compound, space group, functional, remark, result, lab value
Sr2CaMgSe4, P2/m, hybrid DFT (HSE06), -, ε∞ 5.09; refractive index 2.26; optical birefringence 0.008; reflectance R (hν < Eg) 0.149; electronic part of the polarisability (αel) 29.3 Å³ per formula unit, -
Sr3Cr2HfO9, C2, r2SCAN+U and HSE06, -, ε∞ 5.35; phonon contribution to the static permittivity 34.4; refractive index 2.31; optical birefringence 0.155; reflectance R (hν < Eg) 0.157; electronic part of the polarisability (αel) 25.5 Å³ per formula unit, -
ZnInGaTe3S, P1, hybrid DFT (HSE06), -, ε∞ 7.58; refractive index 2.75; optical birefringence 0.087; reflectance R (hν < Eg) 0.218; electronic part of the polarisability (αel) 33.9 Å³ per formula unit, -
BaAg2F8, I-4, DFT (r2SCAN), -, ε∞ 2.84; phonon contribution to the static permittivity 3.60; refractive index 1.68; optical birefringence 0.179; reflectance R (hν < Eg) 0.065; electronic part of the polarisability (αel) 15.5 Å³ per formula unit, -
K3LaTe2O9, P6_3/mmc, DFT (r2SCAN), has imaginary modes, ε∞ 3.15; refractive index 1.77; optical birefringence 0.071; reflectance R (hν < Eg) 0.078; electronic part of the polarisability (αel) 24.1 Å³ per formula unit; highest polar longitudinal optical phonon frequency 807 1/cm, -
BaAu2O4, I4_1/a, hybrid DFT (HSE06), -, ε∞ 5.28; refractive index 2.30; optical birefringence 0.318; reflectance R (hν < Eg) 0.155; electronic part of the polarisability (αel) 15.1 Å³ per formula unit, -
Ca2N2Se, P-1, hybrid DFT (HSE06), -, ε∞ 5.47; refractive index 2.34; optical birefringence 0.387; reflectance R (hν < Eg) 0.161; electronic part of the polarisability (αel) 13.2 Å³ per formula unit, -
Pd2OF3, Pm, hybrid DFT (HSE06), -, ε∞ 7.41; refractive index 2.72; optical birefringence 0.746; reflectance R (hν < Eg) 0.214; electronic part of the polarisability (αel) 12.6 Å³ per formula unit, -
orthorhombic barium metaniobate, C222_1, DFT (r2SCAN), -, ε∞ 4.89; phonon contribution to the static permittivity 42.8; refractive index 2.21; optical birefringence 0.098; reflectance R (hν < Eg) 0.142; electronic part of the polarisability (αel) 16.7 Å³ per formula unit, -
half-Heusler TiPtGe, F-43m, hybrid DFT (HSE06), -, ε∞ 16.0; refractive index 4.00; optical birefringence 0.000; reflectance R (hν < Eg) 0.360; electronic part of the polarisability (αel) 10.5 Å³ per formula unit, -
half-Heusler HfPdSn, F-43m, DFT (r2SCAN), -, ε∞ 17.3; phonon contribution to the static permittivity 4.05; refractive index 4.16; optical birefringence 0.000; reflectance R (hν < Eg) 0.375; electronic part of the polarisability (αel) 12.7 Å³ per formula unit, -
KNaSi2O5, P21/c, DFT (r2SCAN), -, ε∞ 2.40; phonon contribution to the static permittivity 3.92; refractive index 1.55; optical birefringence 0.008; reflectance R (hν < Eg) 0.046; electronic part of the polarisability (αel) 9.24 Å³ per formula unit, -
YBi2O4Br, P4/mmm, hybrid DFT (HSE06), -, ε∞ 5.12; refractive index 2.26; optical birefringence 0.161; reflectance R (hν < Eg) 0.150; electronic part of the polarisability (αel) 19.2 Å³ per formula unit, -
Ca2YBiO6, R3, DFT (r2SCAN), -, ε∞ 4.14; phonon contribution to the static permittivity 9.43; refractive index 2.04; optical birefringence 0.029; reflectance R (hν < Eg) 0.116; electronic part of the polarisability (αel) 17.4 Å³ per formula unit, -
ZnGa2TeS3, P1, DFT (r2SCAN), -, ε∞ 6.35; phonon contribution to the static permittivity 3.22; refractive index 2.52; optical birefringence 0.055; reflectance R (hν < Eg) 0.186; electronic part of the polarisability (αel) 25.1 Å³ per formula unit, -
Sr2Pb2EuCu3O8, P4/mmm, PBEsol+U, has imaginary modes, ε∞ 7.18; refractive index 2.68; optical birefringence 0.277; reflectance R (hν < Eg) 0.208; electronic part of the polarisability (αel) 36.8 Å³ per formula unit; highest polar longitudinal optical phonon frequency 657 1/cm, -
RhSbAs, P2_1/c, DFT (r2SCAN), -, ε∞ 25.8; phonon contribution to the static permittivity 8.81; refractive index 5.08; optical birefringence 0.520; reflectance R (hν < Eg) 0.450; electronic part of the polarisability (αel) 12.6 Å³ per formula unit, -
xenotime-type lutetium orthophosphate, -, DFT (r2SCAN), -, ε∞ 3.17; phonon contribution to the static permittivity 5.48; refractive index 1.78; optical birefringence 0.094; reflectance R (hν < Eg) 0.079; electronic part of the polarisability (αel) 6.89 Å³ per formula unit, "refractive index 1.675 (at 589 nm, in the basal plane)"
CsGeTaS5, P-1, r2SCAN and r2SCAN+rVV10, has imaginary modes, ε∞ 6.40; refractive index 2.53; optical birefringence 0.965; reflectance R (hν < Eg) 0.188; electronic part of the polarisability (αel) 31.8 Å³ per formula unit; highest polar longitudinal optical phonon frequency 436 1/cm, -
Bi2S3, R-3c, r2SCAN and r2SCAN+rVV10, -, ε∞ 11.9; phonon contribution to the static permittivity 66.9; refractive index 3.45; optical birefringence 0.042; reflectance R (hν < Eg) 0.303; electronic part of the polarisability (αel) 25.6 Å³ per formula unit, "Bi2S3 (orthorhombic, Pnma): electronic permittivity 10.9"
LaFeF6, Fm-3m, hybrid DFT (HSE06), -, ε∞ 2.05; refractive index 1.43; optical birefringence 0.000; reflectance R (hν < Eg) 0.031; electronic part of the polarisability (αel) 9.63 Å³ per formula unit, -
gamma-GaSe, R3m, r2SCAN and r2SCAN+rVV10, -, ε∞ 6.86; phonon contribution to the static permittivity 2.10; refractive index 2.62; optical birefringence 0.331; reflectance R (hν < Eg) 0.200; electronic part of the polarisability (αel) 7.74 Å³ per formula unit, "GaSe (phase not stated): electronic permittivity 7 (single crystal, optical dielectric constant), refractive index 2.75 (single crystal, at 1547 nm), size of the birefringence 0.373 (single crystal, negative (ne < no))"
weberite-type Sm3TaO7, C222_1, DFT (r2SCAN), -, ε∞ 4.31; phonon contribution to the static permittivity 18.8; refractive index 2.08; optical birefringence 0.039; reflectance R (hν < Eg) 0.122; electronic part of the polarisability (αel) 19.5 Å³ per formula unit, -
Ba4HfRu3O12, R-3m, r2SCAN and PBEsol+U, -, ε∞ 9.52; refractive index 3.08; optical birefringence 1.257; electronic part of the polarisability (αel) 49.4 Å³ per formula unit, -
MgSe2O7, P-1, hybrid DFT (HSE06), -, ε∞ 2.47; refractive index 1.57; optical birefringence 0.052; reflectance R (hν < Eg) 0.049; electronic part of the polarisability (αel) 11.8 Å³ per formula unit, -
SrNbF7, P2_1/m, hybrid DFT (HSE06), -, ε∞ 2.39; refractive index 1.55; optical birefringence 0.029; reflectance R (hν < Eg) 0.046; electronic part of the polarisability (αel) 8.90 Å³ per formula unit, -
SrHfF6, Cmme, hybrid DFT (HSE06), -, ε∞ 2.27; refractive index 1.51; optical birefringence 0.010; reflectance R (hν < Eg) 0.041; electronic part of the polarisability (αel) 7.76 Å³ per formula unit, -
delafossite copper indium oxide, R-3m, DFT (r2SCAN), -, ε∞ 4.99; phonon contribution to the static permittivity 3.23; refractive index 2.23; optical birefringence 0.203; reflectance R (hν < Eg) 0.146; electronic part of the polarisability (αel) 7.45 Å³ per formula unit, -
La3As2O7Cl, P4_2/mnm, hybrid DFT (HSE06), -, ε∞ 3.45; refractive index 1.86; optical birefringence 0.015; reflectance R (hν < Eg) 0.090; electronic part of the polarisability (αel) 25.5 Å³ per formula unit, -
Gd4Hf3O12, P-1, r2SCAN and HSE06, -, ε∞ 3.97; phonon contribution to the static permittivity 13.6; refractive index 1.99; optical birefringence 0.038; reflectance R (hν < Eg) 0.110; electronic part of the polarisability (αel) 30.6 Å³ per formula unit, -
Sc2GaF9, P-3m1, hybrid DFT (HSE06), -, ε∞ 2.01; refractive index 1.42; optical birefringence 0.001; reflectance R (hν < Eg) 0.030; electronic part of the polarisability (αel) 11.0 Å³ per formula unit, -
PbTaF7, P2_1/m, DFT (r2SCAN), -, ε∞ 2.85; phonon contribution to the static permittivity 16.2; refractive index 1.69; optical birefringence 0.038; reflectance R (hν < Eg) 0.065; electronic part of the polarisability (αel) 11.1 Å³ per formula unit, -